With r²SCAN, we obtain for the tetragonal N$_5$Nb$_3$Ti$_2$(110) surface (#139) (4.3 Å thick film) a mean NN distance of 2.116 Å, a height difference between the highest and lowest nuclei in the film of 2.462 Å and a minimum distance between any two atoms of 2.045 Å.
Calculations on orthorhombic diiron carbide (Fe$_2$C) (#57) with HSE06 yield a theoretical band gap of 0.0 eV.
Calculations on Ba4Pd2Au (R-3m) with PBEsol yield a formation enthalpy of -0.5 eV atom⁻¹.
With PBEsol, we obtain for tetragonal Al$_8$FeLa$_4$Ni$_4$Ru$_3$ (#121) an atomic volume of 18 Å^3/atom.
Calculations on the (010) surface of IrGaAl4 (I41/amd) (10.5 Å film) with OFR2 yield an average DOS within approximately ±0.2 eV of the Fermi level of 0.387 states/eV per atom.
With r2SCAN+SOC, we obtain for monoclinic Ga$_2$N$_7$Sc$_5$ (#12) a theoretical band gap of 1.1 eV.
With HSE06, we obtain for a (110) film of PtZnIn (about 11 Å thick, with Sn for the outermost In) a theoretical band gap of 0.0 eV.
Calculations on rhombohedral CdCrF$_6$ (#148) with mTASK yield a largest on-site spin moment of 2.138 μB.
Calculations on the (100) surface of SrRhNiGa2 (I-4m2) (4.1 Å film) with HSE06 (remark: doubtful: it includes the strain energy of another functional's geometry) yield a surface energy σ of 1.1 J/m².
With HSE06+D3(BJ), we obtain for monoclinic ordered Hf$_{0.25}$Zr$_{0.75}$S$_2$ (#10) a theoretical widest gap in the density of states around E$_F$ of 1.404 eV and a theoretical highest occupied to lowest unoccupied eigenvalue gap of 1.404 eV.
Calculations on the neutral oxygen vacancy (VO) (site 2 of 4) in orthorhombic Ba$_2$O$_9$SrTi$_3$ (#35) (supercell of 30 atoms) with TASK yield a total spin magnetic moment of the cell of 1.964 μB and a largest on-site spin moment of 0.257 μB.
With non-SCC DFTB (tight binding), we obtain for the α-cristobalite silicon(IV) oxide(101) surface (12.3 Å thick film) a surface energy σ of 0.7 J/m². Measurements on SiO2 (amorphous) find a mean surface energy of 0.259 J/m² (296 K, heat of solution).
With HSE06, we obtain for monoclinic Ba$_2$NSbZn (#11) an atomic volume of 29 Å^3/atom.
With r²SCAN, we obtain for a substitutional lithium impurity at the magnesium site (LiMg) in tetragonal CuMg$_2$Sc$_3$ (#123) (sublattice concentration 1/8) an average DOS within approximately ±0.4 eV of the Fermi level of 0.868 states/eV per atom.
With HSE06, we obtain for Au4Cu2Zn3 (C2/m) a theoretical band gap of 0.0 eV.
With HSE06, we obtain for Cl substituting for S (next to 2 Ag and 2 As) in Ag2AsS3 (Cm) (1 in 15) (remark: doubtful: the cell isn't fully relaxed) a substitution energy of -1.5 eV.
Calculations on a neutral fluorine interstitial (F$_\text{i}$) in triclinic CsF$_6$GaSn (#1) (supercell of 27 atoms) with PBEsol yield a theoretical widest gap in the density of states around E$_F$ of 2.691 eV and a theoretical highest occupied to lowest unoccupied eigenvalue gap of 0.395 eV.
Calculations on MgHg4Se5 (I-4m2) with PBEsol yield an elastic stiffness coefficient c$_{44}$ of 21.19 GPa, a Poisson's ratio from the Hill-averaged bulk and shear moduli of 0.372, a longitudinal wave speed c$_L$ in a polycrystal of 3.111 km s⁻¹, a speed of sound (shear waves, polycrystal) of 1.405 km s⁻¹ and an elastic Debye temperature θ$_D$ of 154.6 K.
With rMS-RPBEl, we obtain for a neutral yttrium interstitial (Y$_\text{i}$) in triclinic I$_{10}$RuY$_6$ (#2) (34-atom simulation cell, with respect to the elemental phases) (remark: doubtful: it includes the strain energy of another functional's geometry) a ΔE$_f$ of 0.9 eV.
Calculations on a substitutional cadmium impurity at the magnesium site (CdMg) (site 2 of 2) in tetragonal ordered Mg$_{0.625}$Zn$_{0.375}$O (#139) (sublattice concentration 1/10) with r²SCAN (remark: doubtful) yield a substitution energy of 4.2 eV.
Calculations on tetragonal Co$_3$ScTi$_2$ (#123) with SevenNet-0 (machine-learned potential) (remark: without LO-TO splitting) yield an ω$_{max}$(Γ) of 219 cm⁻¹.
Calculations on the cubic BiInRh(110) surface (#216) (20.5 Å thick film) with r2SCAN+SOC yield a surface energy σ of 0.8 J/m².
Calculations on the neutral aluminum vacancy (VAl) (site 5 of 5) in trigonal Al$_5$Ga$_2$InN$_8$ (#156) (64-atom simulation cell, with respect to the elemental phases) with PET-OMat-S+D3(BJ) (machine-learned potential) yield a ΔE$_f$ of 8.4 eV.
Calculations on TaRh2Zn (I4/mmm) with PBEsol yield a bulk modulus of 242 GPa.